Crystal & Space group & System & Functional & Remark & Result \\
\hline
wurtzite gallium nitride & P6$_{3}$mc & manganese–oxygen defect pair (MnGa–ON), charge 0, spin 5/2, about Cs symmetry, nucleus: Ga with 4 N at 1.90 to 1.96 Å, 3.2 Å from the atom with the most spin & HSE06 & - & ⁶⁹Ga quadrupole coupling constant -11.4 MHz; nuclear quadrupole coupling asymmetry η 0.60; spin density integrated over the atom's Voronoi cell 0.009 electrons; local s-channel spin population (PAW-sphere projection) 0.002 electrons; N$_{p}$↑ − N$_{p}$↓ in the atom's PAW sphere 0.004 electrons; N$_{d}$↑ − N$_{d}$↓ in the atom's PAW sphere 0.002 electrons \\
β-gallium oxide & C2/m & tellurium dopant on an oxygen site (TeO), charge +1, spin 1/2, on the O site with 3 Ga at a mean 1.91 Å, about Cs symmetry, nucleus: Ga with 5 O at 1.90 to 2.14 Å and 1 Te at 2.53 Å, 2.53 Å from the atom with the most spin, mean of 2 alike & PBEsol on HSE06 geometries & this charge is never the stable one & ⁶⁹Ga quadrupole coupling constant -19.6 MHz; spin density integrated over the atom's Voronoi cell 0.019 electrons \\